DFT results

| Crystal | Space group | Functional | Result |
|---|---|---|---|
| C$_{17}$H$_{13}$IN$_2$O$_2$Pd | P$\bar{1}$ | r2SCAN+rVV10 | formation energy relative to the convex hull 220 meV per atom; cohesive energy E$_c$ 5.17 eV per atom; density 2.16 g/cc; ΔH$_f$ (incl. SOC) -0.101 eV per atom |
| AgC$_4$Mg$_3$O$_{12}$ | C2 | r²SCAN | ⟨V$_{Bader}$⟩(Ag) 15.9 Å^3; ⟨V$_{Bader}$⟩(Mg) 4.7 Å^3; ⟨V$_{Bader}$⟩(C) 2.8 Å^3; ⟨V$_{Bader}$⟩(O) 13.4 Å^3 |